Relaxed structures from a DFT study of Ir on Si's site at the perfect screw dislocation in Si (Fd-3m)

They can include metastable forms and reference structures, such as a clean host or a free molecule. Learned potentials proposed many of the starting structures, and made any amorphous part.

The defect in the dipole's cell (IrSi575, net moment 1 μB), relaxed in r2SCAN:
576
Lattice="20.3435 -18.8596 1.9249 19.8426 18.8596 -1.9245 0 0 15.3992" pbc="T T T"
Si 28.892 9.814 -0.95
Si 13.283 8.967 -0.691
Si 26.658 9.072 -0.727
Si 13.279 6.611 -0.625
Si 15.502 9.776 -0.554
Si 24.412 13.009 -0.572
Si 17.764 5.877 -0.459
Si 24.444 5.925 -0.522
Si 19.974 9.039 -0.491
Si 22.195 9.844 -0.531
Si 15.501 12.135 -0.526
Si 22.188 12.203 -0.483
Si 19.983 6.683 -0.445
Si 17.721 12.934 -0.447
Si 17.794 3.523 -0.317
Si 17.699 15.289 -0.319
Si 19.911 16.105 -0.294
Si 15.736 0.364 -0.027
Si 39.06 0.385 0.003
Si 19.849 18.456 -0.05
Si 13.571 -0.453 0.05
Si 5.595 0.442 0.08
Si 28.801 0.515 0.305
Si 24.646 -3.508 0.397
Si 13.505 -2.812 0.361
Si 5.484 2.786 0.358
Si 34.374 3.38 0.364
Si 26.867 -2.701 0.54
Si 11.319 -3.702 0.645
Ir 32.223 2.552 0.615
Si 7.717 3.51 0.608
Si 11.307 -6.021 0.721
Si 7.71 5.885 0.703
Si 29.145 -6.665 0.837
Si 30.018 6.67 0.865
Si 30.02 9.03 0.927
Si 9.056 -6.686 1.046
Si 9.925 6.655 1.049
Si 9.925 9.019 0.969
Si 31.36 -5.893 1.178
Si 27.766 6.005 1.185
Si 12.16 9.766 1.188
Si 25.547 9.849 1.245
Si 31.347 -3.514 1.268
Si 27.759 3.687 1.278
Si 14.41 5.846 1.346
Si 25.545 12.214 1.304
Si 6.763 -2.664 1.379
Si 12.205 2.678 1.35
Si 16.632 6.647 1.44
Si 23.326 6.706 1.412
Si 16.625 9.004 1.387
Si 23.32 9.064 1.377
Si 18.846 9.806 1.433
Si 14.372 12.936 1.375
Si 4.544 -3.487 1.5
Si 33.563 -2.747 1.496
Si 25.574 2.791 1.548
Si 14.426 3.487 1.494
Si 21.107 5.902 1.486
Si 18.838 12.162 1.472
Si 21.056 12.968 1.465
Si 10.286 -0.55 1.603
Si 18.92 2.735 1.641
Si 21.134 3.546 1.621
Si 21.027 15.322 1.602
Si 33.466 -0.37 1.776
Si 25.509 0.431 1.846
Si 23.342 -0.384 1.922
Si 2.196 0.416 1.904
Si 12.405 0.354 1.884
Si 18.991 0.384 1.907
Si 35.707 0.363 1.903
Si 16.784 -0.432 1.956
Si 6.676 -0.339 2.027
Si 19.149 -16.124 2.176
Si 21.362 -15.307 2.2
Si 21.278 -3.544 2.21
Si 16.833 -2.785 2.187
Si 35.611 2.705 2.236
Si 21.343 -12.953 2.331
Si 19.082 -6.711 2.339
Si 21.302 -5.9 2.349
Si 14.62 -3.59 2.291
Si 23.489 -2.727 2.257
Si 4.357 3.574 2.283
Si 16.85 -12.254 2.372
Si 23.562 -12.149 2.407
Si 16.858 -9.885 2.424
Si 23.563 -9.791 2.44
Si 19.084 -9.072 2.381
Si 14.631 -5.945 2.422
Si 14.614 -13.085 2.468
Si 25.789 -6.628 2.514
Si 10.155 -2.773 2.513
Si 12.413 -9.093 2.626
Si 25.783 -8.984 2.577
Si 12.416 -6.743 2.632
Si 28.039 -3.494 2.584
Si 31.128 3.541 2.566
Si 28.026 -5.862 2.702
Si 8.813 2.868 2.655
Si 31.131 5.886 2.742
Si 28.803 0.581 2.828
Si 8.711 0.562 2.931
Si 28.891 9.831 2.908
Si 7.934 -5.867 3.038
Si 11.059 5.851 3.042
Si 32.506 -6.741 3.101
Si 28.905 2.891 3.133
Si 7.946 -3.498 3.155
Si 30.247 -2.764 3.219
Si 11.062 3.484 3.183
Si 13.284 6.637 3.23
Si 26.661 6.719 3.169
Si 13.277 9 3.162
Si 26.661 9.075 3.153
Si 24.439 5.931 3.337
Si 15.501 9.79 3.291
Si 22.193 9.837 3.316
Si 15.492 12.15 3.315
Si 24.409 12.999 3.267
Si 34.699 -3.558 3.417
Si 17.758 5.868 3.388
Si 19.978 6.676 3.4
Si 19.971 9.032 3.355
Si 22.187 12.194 3.363
Si 17.715 12.942 3.403
Si 36.921 -2.78 3.543
Si 3.394 -2.718 3.482
Si 15.567 2.698 3.476
Si 17.784 3.512 3.528
Si 24.457 3.576 3.468
Si 17.69 15.298 3.532
Si 22.247 2.766 3.57
Si 19.903 16.108 3.559
Si 26.773 -0.336 3.723
Si 3.241 -0.378 3.818
Si 36.875 -0.429 3.776
Si 15.608 0.355 3.831
Si 22.294 0.415 3.834
Si 32.491 0.388 3.843
Si 39.08 0.386 3.83
Si 19.832 18.459 3.824
Si 13.382 -0.459 3.932
Si 20.104 -0.404 3.861
Si 5.406 0.436 3.898
Si 22.489 -16.094 4.098
Si 18.001 -15.345 4.121
Si 17.952 -3.572 4.127
Si 20.163 -2.756 4.106
Si 30.383 -0.541 4.132
Si 24.637 -3.487 4.244
Si 13.491 -2.804 4.21
Si 5.471 2.795 4.208
Si 34.504 3.485 4.244
Si 17.996 -12.992 4.273
Si 24.685 -12.932 4.334
Si 20.219 -12.184 4.264
Si 20.216 -9.826 4.307
Si 22.439 -9.02 4.349
Si 15.754 -6.73 4.333
Si 22.436 -6.66 4.299
Si 17.972 -5.927 4.257
Si 13.526 -12.249 4.439
Si 15.753 -9.088 4.365
Si 24.659 -5.851 4.394
Si 26.856 -2.664 4.362
Si 32.274 2.707 4.39
Si 26.908 -12.15 4.506
Si 13.536 -9.894 4.503
Si 26.909 -9.795 4.518
Si 11.259 -3.526 4.46
Si 7.657 3.685 4.494
Si 11.266 -5.902 4.557
Si 7.669 6.004 4.568
Si 29.146 -6.684 4.691
Si 30.002 6.68 4.722
Si 29.139 -9.043 4.764
Si 9.929 9.025 4.82
Si 30.013 9.036 4.783
Si 9.049 -6.666 4.906
Si 9.921 6.667 4.894
Si 31.398 -6.017 5.013
Si 31.41 -3.697 5.084
Si 27.794 5.892 5.054
Si 12.158 9.777 5.065
Si 25.53 9.874 5.096
Si 6.773 -2.696 5.199
Si 12.216 2.649 5.228
Si 27.794 3.517 5.161
Si 14.41 5.833 5.193
Si 16.626 9.002 5.23
Si 23.312 9.067 5.229
Si 25.53 12.228 5.158
Si 14.381 12.916 5.242
Si 4.551 -3.504 5.337
Si 14.436 3.47 5.348
Si 21.097 5.906 5.336
Si 16.633 6.642 5.288
Si 23.315 6.71 5.264
Si 18.85 9.804 5.28
Si 18.843 12.162 5.316
Si 21.063 12.97 5.311
Si 33.594 -2.8 5.36
Si 25.57 2.787 5.401
Si 21.039 15.327 5.445
Si 8.691 0.532 5.452
Si 18.909 2.737 5.488
Si 21.12 3.551 5.47
Si 6.572 -0.372 5.731
Si 33.661 -0.441 5.667
Si 18.971 0.384 5.733
Si 25.686 0.442 5.666
Si 16.781 -0.435 5.76
Si 23.462 -0.374 5.765
Si 2.195 0.415 5.803
Si 35.828 0.364 5.76
Si 12.303 0.323 5.878
Si 19.145 -16.125 6.01
Si 21.362 -15.315 6.04
Si 16.826 -2.786 6.027
Si 14.615 -3.595 6.136
Si 21.289 -3.532 6.064
Si 23.505 -2.717 6.115
Si 35.669 2.704 6.096
Si 4.352 3.573 6.136
Si 21.347 -12.96 6.177
Si 16.877 -12.215 6.225
Si 19.096 -9.053 6.233
Si 19.092 -6.696 6.192
Si 21.311 -5.888 6.201
Si 14.656 -13.018 6.323
Si 23.568 -12.156 6.255
Si 16.875 -9.857 6.276
Si 23.562 -9.8 6.288
Si 14.631 -5.95 6.262
Si 12.406 -9.09 6.449
Si 25.79 -9.017 6.42
Si 12.408 -6.732 6.435
Si 25.785 -6.654 6.357
Si 28.008 -3.501 6.404
Si 8.821 2.754 6.361
Si 28.009 -5.868 6.543
Si 10.164 -2.883 6.506
Si 31.114 3.491 6.451
Si 31.132 5.858 6.569
Si 30.362 -0.575 6.651
Si 10.268 -0.577 6.782
Si 28.886 9.826 6.761
Si 7.917 -5.861 6.899
Si 30.256 -2.882 6.926
Si 11.042 5.845 6.885
Si 32.502 -6.727 6.999
Si 7.916 -3.496 7.035
Si 11.03 3.477 7.005
Si 26.647 6.731 6.976
Si 13.283 8.965 7.007
Si 26.653 9.079 6.977
Si 28.912 2.764 7.098
Si 13.279 6.609 7.073
Si 15.505 9.769 7.142
Si 24.411 13.009 7.13
Si 17.764 5.879 7.241
Si 24.435 5.928 7.181
Si 19.973 9.039 7.209
Si 22.195 9.844 7.17
Si 15.506 12.124 7.166
Si 22.188 12.203 7.217
Si 34.708 -3.59 7.283
Si 3.414 -2.721 7.323
Si 15.585 2.707 7.337
Si 24.447 3.573 7.318
Si 19.984 6.683 7.256
Si 17.723 12.93 7.25
Si 36.919 -2.784 7.404
Si 22.237 2.767 7.414
Si 17.797 3.524 7.385
Si 17.704 15.285 7.376
Si 19.914 16.102 7.403
Si 32.398 0.326 7.546
Si 22.288 0.413 7.64
Si 19.854 18.454 7.647
Si 3.372 -0.377 7.676
Si 20.082 -0.403 7.688
Si 26.666 -0.371 7.71
Si 36.874 -0.435 7.671
Si 15.737 0.364 7.674
Si 39.063 0.385 7.703
Si 13.572 -0.452 7.75
Si 5.597 0.44 7.779
Si 22.481 -16.092 7.954
Si 18.036 -15.339 7.978
Si 17.943 -3.565 7.974
Si 20.155 -2.754 7.952
Si 28.785 0.534 7.986
Si 18.011 -12.986 8.121
Si 20.228 -12.18 8.111
Si 22.437 -6.664 8.149
Si 17.965 -5.922 8.107
Si 24.645 -3.505 8.096
Si 13.505 -2.812 8.061
Si 5.482 2.785 8.055
Si 34.526 3.47 8.083
Si 24.686 -12.931 8.193
Si 20.221 -9.825 8.155
Si 15.751 -9.083 8.216
Si 22.442 -9.021 8.198
Si 15.746 -6.726 8.185
Si 24.659 -5.864 8.241
Si 26.865 -2.696 8.238
Si 32.31 2.646 8.211
Si 13.524 -12.231 8.29
Si 11.32 -3.701 8.345
Si 7.715 3.509 8.306
Si 26.902 -12.13 8.403
Si 13.523 -9.866 8.352
Si 26.906 -9.78 8.395
Si 11.307 -6.02 8.422
Si 7.708 5.883 8.402
Si 29.143 -6.672 8.535
Si 29.142 -9.036 8.615
Si 30.015 6.672 8.562
Si 30.022 9.031 8.63
Si 9.924 6.651 8.748
Si 9.924 9.015 8.668
Si 9.053 -6.677 8.752
Si 31.358 -5.904 8.878
Si 27.764 6.006 8.883
Si 12.16 9.758 8.888
Si 31.352 -3.53 8.969
Si 27.753 3.687 8.969
Si 14.41 5.845 9.046
Si 25.546 9.85 8.951
Si 25.544 12.215 9.007
Si 6.763 -2.665 9.08
Si 12.205 2.678 9.051
Si 16.632 6.647 9.141
Si 23.326 6.707 9.118
Si 16.625 9.004 9.088
Si 23.319 9.065 9.081
Si 18.846 9.806 9.133
Si 14.383 12.899 9.078
Si 4.544 -3.487 9.2
Si 33.585 -2.808 9.211
Si 25.57 2.794 9.245
Si 14.427 3.487 9.194
Si 21.107 5.903 9.19
Si 18.838 12.161 9.173
Si 21.056 12.967 9.165
Si 10.287 -0.549 9.304
Si 18.923 2.737 9.347
Si 21.138 3.547 9.331
Si 21.028 15.321 9.302
Si 33.479 -0.465 9.485
Si 25.503 0.434 9.547
Si 23.338 -0.382 9.622
Si 2.199 0.415 9.603
Si 12.406 0.354 9.584
Si 18.991 0.386 9.609
Si 35.702 0.356 9.599
Si 16.784 -0.431 9.657
Si 6.676 -0.339 9.727
Si 19.157 -16.123 9.871
Si 21.367 -15.306 9.897
Si 21.279 -3.54 9.91
Si 16.833 -2.784 9.887
Si 21.345 -12.951 10.03
Si 19.088 -6.701 10.039
Si 21.307 -5.895 10.049
Si 14.621 -3.589 9.991
Si 23.49 -2.724 9.956
Si 35.663 2.699 9.952
Si 4.358 3.574 9.983
Si 16.88 -12.221 10.071
Si 23.564 -12.149 10.106
Si 16.874 -9.863 10.124
Si 23.564 -9.791 10.139
Si 19.096 -9.058 10.081
Si 14.632 -5.944 10.121
Si 14.657 -13.026 10.164
Si 25.789 -6.629 10.213
Si 10.155 -2.773 10.213
Si 12.414 -9.091 10.326
Si 25.784 -8.984 10.276
Si 12.417 -6.742 10.332
Si 28.039 -3.497 10.279
Si 31.161 3.478 10.259
Si 28.026 -5.865 10.399
Si 8.812 2.868 10.354
Si 31.157 5.842 10.405
Si 28.806 0.559 10.505
Si 8.71 0.562 10.631
Si 28.898 9.821 10.614
Si 7.934 -5.866 10.745
Si 11.058 5.85 10.742
Si 32.507 -6.751 10.801
Si 28.921 2.863 10.799
Si 7.946 -3.496 10.859
Si 30.249 -2.776 10.914
Si 11.06 3.483 10.883
Si 13.283 6.636 10.93
Si 26.67 6.712 10.874
Si 13.276 8.998 10.864
Si 26.666 9.07 10.855
Si 24.447 5.93 11.041
Si 15.503 9.783 10.998
Si 22.192 9.838 11.018
Si 15.495 12.141 11.026
Si 24.408 13 10.969
Si 34.721 -3.61 11.118
Si 17.758 5.87 11.09
Si 19.978 6.677 11.102
Si 19.97 9.033 11.057
Si 22.186 12.195 11.065
Si 17.716 12.94 11.104
Si 36.928 -2.792 11.24
Si 3.394 -2.719 11.182
Si 15.567 2.698 11.177
Si 17.783 3.513 11.231
Si 24.483 3.576 11.181
Si 17.692 15.295 11.234
Si 22.265 2.767 11.279
Si 19.904 16.107 11.261
Si 26.773 -0.341 11.416
Si 3.242 -0.378 11.519
Si 36.883 -0.439 11.467
Si 32.508 0.346 11.531
Si 15.608 0.356 11.532
Si 22.298 0.416 11.538
Si 39.087 0.381 11.526
Si 19.832 18.457 11.525
Si 13.382 -0.46 11.632
Si 20.107 -0.401 11.562
Si 5.407 0.436 11.598
Si 22.491 -16.095 11.797
Si 18.034 -15.346 11.832
Si 17.954 -3.57 11.827
Si 20.165 -2.754 11.806
Si 30.385 -0.554 11.819
Si 24.638 -3.488 11.942
Si 13.491 -2.804 11.91
Si 5.471 2.795 11.909
Si 34.533 3.483 11.94
Si 18.006 -12.99 11.975
Si 24.684 -12.932 12.034
Si 20.225 -12.181 11.966
Si 20.22 -9.824 12.008
Si 22.442 -9.018 12.05
Si 15.756 -6.728 12.033
Si 22.438 -6.659 11.999
Si 17.974 -5.925 11.958
Si 13.541 -12.244 12.137
Si 15.757 -9.085 12.065
Si 24.661 -5.85 12.094
Si 26.858 -2.667 12.058
Si 32.323 2.669 12.078
Si 26.907 -12.151 12.206
Si 13.539 -9.891 12.203
Si 26.908 -9.796 12.218
Si 11.259 -3.527 12.16
Si 7.656 3.685 12.194
Si 11.267 -5.902 12.258
Si 7.669 6.004 12.268
Si 29.145 -6.688 12.389
Si 30.035 6.631 12.408
Si 29.137 -9.046 12.464
Si 9.928 9.027 12.521
Si 30.028 9.002 12.478
Si 9.053 -6.672 12.609
Si 9.921 6.668 12.594
Si 31.397 -6.027 12.712
Si 31.409 -3.709 12.78
Si 27.818 5.878 12.752
Si 12.158 9.778 12.766
Si 25.532 9.872 12.795
Si 6.772 -2.695 12.901
Si 12.214 2.649 12.928
Si 27.876 3.505 12.871
Si 14.409 5.833 12.894
Si 16.625 9.002 12.937
Si 23.314 9.066 12.929
Si 25.531 12.226 12.857
Si 14.378 12.921 12.948
Si 4.55 -3.503 13.038
Si 33.605 -2.847 13.042
Si 14.434 3.47 13.048
Si 21.1 5.906 13.037
Si 16.631 6.642 12.991
Si 23.318 6.708 12.965
Si 18.849 9.805 12.981
Si 18.842 12.163 13.019
Si 21.062 12.971 13.013
Si 25.626 2.783 13.11
Si 21.038 15.328 13.148
Si 8.691 0.532 13.152
Si 18.913 2.736 13.188
Si 21.126 3.551 13.171
Si 33.686 -0.503 13.337
Si 6.572 -0.371 13.432
Si 18.971 0.384 13.434
Si 25.703 0.437 13.37
Si 35.834 0.353 13.447
Si 16.781 -0.435 13.46
Si 23.473 -0.373 13.466
Si 2.196 0.414 13.503
Si 12.302 0.324 13.578
Si 19.159 -16.13 13.72
Si 21.372 -15.316 13.746
Si 16.826 -2.786 13.728
Si 14.616 -3.596 13.836
Si 21.292 -3.53 13.764
Si 23.51 -2.716 13.815
Si 35.657 2.687 13.807
Si 4.355 3.574 13.839
Si 21.348 -12.96 13.88
Si 16.881 -12.215 13.925
Si 19.098 -9.052 13.933
Si 19.093 -6.695 13.892
Si 21.313 -5.887 13.901
Si 14.662 -13.02 14.025
Si 23.569 -12.156 13.957
Si 16.877 -9.857 13.976
Si 23.563 -9.799 13.989
Si 14.632 -5.951 13.962
Si 12.409 -9.092 14.148
Si 25.791 -9.015 14.12
Si 12.408 -6.734 14.135
Si 25.787 -6.652 14.057
Si 28.011 -3.496 14.101
Si 8.821 2.755 14.061
Si 28.012 -5.865 14.242
Si 10.164 -2.883 14.205
Si 31.245 3.437 14.207
Si 30.379 -0.569 14.337
Si 31.156 5.83 14.284
Si 10.268 -0.577 14.481
Si 7.918 -5.862 14.598
Si 30.262 -2.877 14.619
Si 11.042 5.846 14.585
Si 32.501 -6.726 14.701
Si 7.916 -3.497 14.734
Si 11.03 3.478 14.705
Si 26.658 6.724 14.671
Si 28.972 2.744 14.86
Si 34.703 -3.581 14.992
Si 3.413 -2.72 15.024
Si 15.583 2.706 15.034
Si 24.467 3.57 15.012
Si 36.918 -2.783 15.105
Si 22.25 2.765 15.109
Si 32.442 0.374 15.15
Si 22.293 0.412 15.339
Si 3.371 -0.376 15.377
Si 20.085 -0.404 15.387
Si 26.68 -0.378 15.413
Si 36.871 -0.434 15.37
Si 22.485 -16.092 15.66
Si 18.029 -15.348 15.681
Si 17.944 -3.566 15.674
Si 20.156 -2.754 15.651
Si 18.002 -12.995 15.825
Si 20.222 -12.185 15.813
Si 22.435 -6.667 15.849
Si 17.965 -5.923 15.807
Si 24.688 -12.93 15.894
Si 20.218 -9.829 15.856
Si 15.751 -9.085 15.917
Si 22.439 -9.023 15.898
Si 15.746 -6.727 15.885
Si 24.658 -5.866 15.941
Si 13.531 -12.232 15.993
Si 26.903 -12.128 16.104
Si 13.525 -9.867 16.053
Si 26.908 -9.777 16.095
Si 29.144 -9.031 16.315
